Calculated properties

* (100) HfF4, reaction Hf* + 4 F* + 4 CH4(g) → Hf vacancy + Hf(CH3)4(g) + 4 HF(g) at a top Hf atom (originally bonded to 6 F), A = 1.52 nm² per surface cell: HSE06-D3(BJ)//r2SCAN+rVV10 (remark: r2SCAN+rVV10 missed its lab check on which materials etch) overall reaction energy per atom removed 12.57 eV
* HfF4(100) with a single HfF4 unit added, reaction Hf* + 4 F* + H2(g) → HfHF3(g) + HF(g) at the added Hf atom (originally bonded to 6 F), A = 1.52 nm² per surface cell: HSE06-D3(BJ)//r2SCAN+rVV10 (remark: r2SCAN+rVV10 missed its lab check on which materials etch) overall reaction energy per atom removed 3.65 eV
* α-AlF3(01-12) with one extra AlF3 formula unit, reaction Al* + 3 F* + 2 SiI4(g) → AlFI2(g) + 2 SiFI3(g) at the added Al atom (originally bonded to 5 F), A = 1.92 nm² per surface cell: rev-vdW-DF2//r2SCAN+rVV10 (remark: r2SCAN+rVV10 missed its lab check on which materials etch) overall reaction energy per atom removed 2.54 eV
* fluorinated (0001)-oriented alpha-phase Al2O3, fluorine areal density 10.2×10¹⁴ cm⁻², reaction Al* + 3 F* + 3 CH4(g) → Al vacancy + Al(CH3)3(g) + 3 HF(g) at a top Al atom (originally bonded to 3 F and 3 O), rebuilt surface geometry, in-plane cell area 1.37 nm²: ωB97M-V//r2SCAN+rVV10 (remark: r2SCAN+rVV10 missed its lab check on which materials etch; the starting site has a lower form; the surface has many rebuilt forms, and lower ones may exist) overall reaction energy per atom removed 10.36 eV